DFT results

Within MS0, tetragonal Sc3NiIn2 (space group P4/mmm) is found to have a DOS within ~0.2 eV of EF of 0.518 states/eV per atom, a degree of spin polarisation around EF of 17.78 % and a maximum spin magnetic moment on a single atom of 0.329 μB.
orthorhombic TiNbRu3Al (space group Amm2) was studied in r2SCAN+SOC, where its DOS within ~0.2 eV of EF equals 0.176 states/eV per atom.
Within HISS, tetragonal ScHfS (space group P4/nmm) is found to have a DOS within ~0.2 eV of EF of 0.525 states/eV per atom.
CrB-type NiB was studied in vdW-DF-cx, where its DOS within ~0.2 eV of EF equals 0.288 states/eV per atom and its average vF equals 4.679 10⁵ m/s.
orthorhombic La2InGa3Al4 (space group Amm2) (uniaxial strain ∥ [001]: +1.6%, transverse dimensions constant) was studied in HSE, where its DOS within ~0.2 eV of EF equals 0.437 states/eV per atom, its elastic strain energy equals 1.889 meV/atom and its σ_uniaxial (tensile > 0) equals 1.694 GPa.
Within r2SCAN+SOC, rhombohedral PdPt2Sb2 (space group R-3m) (uniaxial strain ∥ [1-100]: +2%, transverse dimensions constant) is found to have a DOS within ~0.2 eV of EF of 0.372 states/eV per atom.
cubic Mg6ZnGa (space group Pm-3) was studied in r²SCAN, where its DOS within ~0.2 eV of EF equals 0.297 states/eV per atom.
Within LDA (VWN), tetragonal Zr2Al (space group I4/mcm) is found to have a DOS within ~0.2 eV of EF of 1.189 states/eV per atom.
Within rev-vdW-DF2, orthorhombic ordered Mo0.5W0.5Al2 (space group Cmmm) is found to have a DOS within ~0.2 eV of EF of 0.862 states/eV per atom.
tetragonal LaPd2GeSi (space group I4mm) was studied in r²SCAN, where its DOS within ~0.2 eV of EF equals 0.493 states/eV per atom.
orthorhombic TaW3 (space group Immm) was studied in HSE, where its DOS within ~0.2 eV of EF equals 0.301 states/eV per atom and its average vF equals 8.599 10⁵ m/s.
hexagonal GeSe2 (space group P6_3mc) (-3% (0001) biaxial strain) was studied in r²SCAN, where its DOS within ~0.2 eV of EF equals 0.200 states/eV per atom.
tetragonal Ti3NiRh2 (space group P4/mmm) was studied in HISS, where its DOS within ~0.2 eV of EF equals 0.599 states/eV per atom.
Ga2Se2Te (space group R-3m) (+1% biaxial strain in the (0001) plane, other dimensions held) was studied in r2SCAN+rVV10, where its DOS within ~0.2 eV of EF equals 0.266 states/eV per atom, its elastic strain energy equals 2.305 meV/atom and its avg. in-plane stress (+ = tension) equals 1.512 GPa.
Within rMS-RPBEl, rhombohedral Zr2Ir3Cd2 (space group R-3m) (under uniaxial strain of +2.4% in the [1-100] direction) is found to have a DOS within ~0.2 eV of EF of 0.511 states/eV per atom.
Within GGA-PBEsol, MgYPdRh (space group F-43m) is found to have a DOS within ~0.2 eV of EF of 0.480 states/eV per atom, an average vF of 4.582 10⁵ m/s, an intraband plasma frequency ωp (isotropic average) of 4.561 eV and a ⟨ρλ⟩ (orientational average) of 12.58 10⁻¹⁶ Ω m².
monoclinic Hf2Pt2ZnHg (space group C2/m) (+1.6% (001) biaxial strain, out-of-plane dimension fixed) was studied in optB86b-vdW, where its DOS within ~0.2 eV of EF equals 0.416 states/eV per atom.
Within r2SCAN-L, Cu5Ge (space group R32) (+0.8% biaxial strain in the (0001) plane) is found to have a DOS within ~0.2 eV of EF of 0.297 states/eV per atom, an elastic strain energy of 1.305 meV/atom and an avg. in-plane stress (+ = tension) of 1.798 GPa.
rhombohedral ordered Al0.5Ga0.5 (space group R-3m) was studied in PBEsol+SOC, where its DOS within ~0.2 eV of EF equals 0.398 states/eV per atom and its average vF equals 14.15 10⁵ m/s.
monoclinic Y2Cu3In (space group Cm) was studied in r²SCAN, where its DOS within ~0.2 eV of EF equals 0.550 states/eV per atom, its intraband plasma frequency ωp (isotropic average) equals 3.559 eV and its ⟨ρλ⟩ (orientational average) equals 16.90 10⁻¹⁶ Ω m².
hexagonal VP2 (space group P6/mmm) was studied in GGA-PBEsol, where its DOS within ~0.2 eV of EF equals 0.837 states/eV per atom and its average vF equals 4.733 10⁵ m/s.
Within HSE, orthorhombic TaPt2Cu (space group Pmmm) is found to have a DOS within ~0.2 eV of EF of 0.360 states/eV per atom, an average vF of 7.427 10⁵ m/s, a GH of 102.0 GPa, a VRH Young's modulus of 268.4 GPa, a Poisson's ratio (Voigt–Reuss–Hill average) of 0.315 and a longitudinal sound speed in the polycrystalline material of 4.619 km/s.
Within HSE, tetragonal CdPbSb2 (space group I-42d) is found to have a DOS within ~0.2 eV of EF of 0.028 states/eV per atom.
cubic Hf3TiCN3 (space group Pm-3m) (constrained to the Hf3ZrCN3 lattice) was studied in GGA-PBEsol, where its DOS within ~0.2 eV of EF equals 0.375 states/eV per atom.